Computed values

Formula  Symmetry  System  Theory  Remark  Result
Cd₄SeTe₂S  Pm  -  PET-OMAD-S (machine-learned potential)  -  polycrystalline transverse sound velocity 1.576 km/s; Θ_D (elastic) 169.8 K
Rb2ReI6  Fm-3m  (111) surface, 13.0 Å film  DFT-HSE06  not the ground state  calculated energy gap 2.2 eV
BaIn₄Ga₃ intermetallic  P4/mmm  Ga_In×, supercell size: 32 atoms, reference: pure elements  DFT-HSE06  doubtful: it includes the strain energy of another functional's geometry  defect formation enthalpy ΔH_f 0.0 eV
NaTlO2  I41/amd  (001) surface, 9.4 Å film  DFT-r2SCAN  -  average nearest-neighbor distance 2.263 Å; separation of the film's two opposite outermost atomic planes 7.187 Å; shortest interatomic contact 2.153 Å
CsLaTe₂ (cesium lanthanum telluride)  R3̄m  -  r2SCAN+D3(BJ)-ATM  -  formation enthalpy -1.8 eV per atom
Rb₂Cd₂OSe₂  C2/m  Sb_Se, 1-in-8 replacement  DFT (LDA)  doubtful  total spin magnetic moment of the cell 0.331 Bohr magnetons; maximum spin magnetic moment on a single atom 0.176 Bohr magnetons
Sc₅GeS₅  C2/m  -  PET-OMat-S (machine-learned potential)  without LO-TO splitting  highest phonon wavenumber at q = 0 (without LO–TO splitting) 303 cm⁻¹
rock-salt scandium monosulfide  -  Bi_Sc, 1-in-27 replacement  DFT-HSE06  doubtful: the cell isn't fully relaxed  energy of substitution 4.2 eV
FrAgF₅ (francium silver fluoride)  C2/m  (100)-oriented surface, 4.4 Å thick film  DFT-PBEsol  -  density of states N(E) averaged over approximately E_F ± 0.2 eV 0.079 states/eV per atom
Ga₂S₂Te  I4₁md  P_S, 1-in-12 replacement  DFT-HSE06  -  calculated E_gap (HOMO-LUMO) 0.000 eV
Fe3Co3Pt2Ni2  P4mm  (110) surface, 7.9 Å film  DFT-PBEsol  -  γ_surf 2.5 J m⁻²
La2ZnRhO6  P21/c  (010) surface, 8.5 Å film  DFT-r2SCAN  -  net spin moment 0.1 μB/atom